DFT results

formula & symmetry & system & theory & remark & result \\
\hline
ScCu5 & F-43m & Mg substituting for Sc, 25% Mg & DFT-LDA & - & density of states within about 0.4 eV of the Fermi energy 0.477 states/eV per atom \\
orthorhombic YZn$_2$Ga$_2$ & #69 & - & DFT (PBEsol) & - & mean atomic volume 17.5 Å^3/atom \\
orthorhombic KNa$_2$P & #59 & (010) face, 6.4 Å thick film & HSE06 hybrid DFT & - & electron affinity (EA) 2.01 eV \\
tetragonal Ag$_8$In & #139 & (100) face, 8.7 Å thick film & HSE06 hybrid DFT & - & vacuum work function 4.14 eV \\
monoclinic Ca$_3$Ag$_2$Al$_9$ & #12 & Sn$_{\mathrm{Al}}$ (8-fold site), site fraction 1/18 & DFT-LDA & doubtful: it includes the strain energy of another functional's geometry & substitutional energy 0.11 eV \\
Na2Li2SnO4 & P-1 & - & r2SCAN meta-GGA & - & a-axis lattice constant 3.188 Å; b-axis lattice constant 5.686 Å; cell length c 6.328 Å; ρ 3.806 g/cm^3; mean nearest-neighbor separation 2.036 Å; mean Sn–neighbor distance (6 nearest neighbors) 2.112 Å \\
monoclinic Rb$_2$HOCl & #11 & (010) face, 4.4 Å thick film & HSE06 hybrid DFT & - & vertical distance between the film's topmost and bottommost nuclei 3.563 Å; shortest interatomic contact 0.960 Å \\
monoclinic Al$_4$Ni & #12 & - & DFT (PBEsol) & - & mean atomic volume 15.3 Å^3/atom \\
triclinic LiCl$_2$ & #2 & V$_{\mathrm{Cl}}^{0}$ (1-fold site), supercell size: 24 atoms & r2SCAN meta-GGA & - & net spin magnetic moment per cell 1 Bohr magnetons; largest local spin magnetic moment μ$_{spin}$ 0.302 Bohr magnetons \\
triclinic RbAg$_3$Br$_6$ & #1 & V$_{\mathrm{Br}}^{0}$ (site 6 of 6), supercell size: 30 atoms & SOGGA11 & - & calculated largest gap near E$_F$ 2.464 eV; calculated gap between the highest occupied and lowest unoccupied levels 0.000 eV \\
triclinic Sn$_4$Ge$_{10}$SiC & #1 & - & MACE-MPA-0 (machine-learned potential) & - & formation energy per atom 0.17 eV per atom \\
monoclinic strontium tellurate (SrTeO$_4$) & #15 & - & SevenNet-0 (machine-learned potential) & - & formation energy per atom -1.79 eV per atom \\
Ru2CoAl3 & I4/mmm & Fe substituting for Co, 25% Fe & r2SCAN meta-GGA & doubtful & density of states within about 0.4 eV of the Fermi energy 0.472 states/eV per atom \\
tetragonal Ba$_2$Cu$_2$CoO$_2$S$_2$ & #139 & - & r2SCAN meta-GGA & doubtful & spin polarization P close to the Fermi level -68.72 % \\
Mn2Cr3AlSe8 & R-3m & neutral Mn-on-Cr antisite, 28-atom cell & HISS & - & calculated largest gap near E$_F$ 0.683 eV; calculated gap between the highest occupied and lowest unoccupied levels 0.019 eV; net spin magnetic moment per cell 39 Bohr magnetons; largest local spin magnetic moment μ$_{spin}$ 4.527 Bohr magnetons \\
orthorhombic Sc$_3$Zr & #59 & - & r2SCAN meta-GGA & - & mean atomic volume 24.3 Å^3/atom \\
Hf4SnAsN2 & P-6m2 & W substituting for Hf (site 2 of 2), 1 in 16 & r²SCAN+rVV10 & - & density of states within about 0.4 eV of the Fermi energy 0.357 states/eV per atom \\
tetragonal Ca$_2$MgZnBi$_4$ & #119 & O$_{\mathrm{i}}^{0}$, 32-atom cell, chemical potentials of the pure elements & r2SCAN meta-GGA & - & defect formation enthalpy ΔH$_f$ -2.95 eV \\
monoclinic La$_2$Rh$_2$Zn & #15 & - & HSE06 hybrid DFT & - & density of states within about 0.2 eV of the Fermi energy 0.428 states/eV per atom \\
rhombohedral LaPdAg$_2$In$_4$ & #166 & (10$\bar{1}$0) face, 4.0 Å thick film & r²SCAN+SOC & - & calculated band-gap energy 0.00 eV \\
tetragonal Y$_8$Ge$_5$Te & #82 & Ni$_{\mathrm{Ge}}$ (site 1 of 2), site fraction 1/10 & MS-PBEl & doubtful: it includes the strain energy of another functional's geometry & substitutional energy 1.68 eV \\
monoclinic ZrSnSSe$_3$ & #6 & ultrathin sheet, 2-layer slab & DFT-LDA & doubtful & ionisation energy 6.17 eV \\
monoclinic Bi$_2$MoO$_6$ & #12 & - & r2SCAN meta-GGA & - & mean Mo–neighbor distance (6 nearest neighbors) 1.937 Å \\
rhombohedral ScNi$_2$AsO$_6$ & #146 & - & r²SCAN0 & - & calculated largest gap near E$_F$ 5.926 eV; calculated gap between the highest occupied and lowest unoccupied levels 5.926 eV; largest local spin magnetic moment μ$_{spin}$ 1.765 Bohr magnetons \\
trigonal W$_2$S$_3$Te & #156 & S$_{\mathrm{Te}}^{0}$ (site 2 of 2), supercell size: 36 atoms & HSE06+D3(BJ) & - & calculated largest gap near E$_F$ 0.366 eV; calculated gap between the highest occupied and lowest unoccupied levels 0.366 eV \\
Y$_5$Te & - & (110) surface slab, roughly 13 Å in thickness, outermost Y sites occupied by Lu & v2-sregTM & - & vacuum work function 3.08 eV \\
rhombohedral Ta$_7$Ir$_6$ & #166 & - & HSE03 & - & calculated band-gap energy 0.00 eV \\
Pt3Si & C2/m & (010) surface, 7.8 Å film & DFT (PBEsol) & - & vacuum work function 5.24 eV \\
GaAl3N3As & P3m1 & (11-20) surface, 4.9 Å film & v2-sregTM & - & calculated band-gap energy 0.97 eV \\
tetragonal MnFe$_6$PtNi$_8$ & #107 & Co$_{\mathrm{Fe}}$ (site 3 of 6), 8.33% Co doping & r2SCAN meta-GGA & - & density of states within about 0.4 eV of the Fermi energy 0.622 states/eV per atom; spin polarization P close to the Fermi level -58.43 %; net spin magnetic moment per cell 53.72 Bohr magnetons; largest local spin magnetic moment μ$_{spin}$ 3.548 Bohr magnetons \\
trigonal Ca$_3$Zn$_2$Ga & #164 & - & MACE-MPA-0 (machine-learned potential) & - & mean atomic volume 24.9 Å^3/atom \\
monoclinic Ta$_{10}$W & #12 & (001) face, 6.2 Å thick film & PET-OMat-S (machine-learned potential) & - & surface formation energy 2.64 J m⁻² \\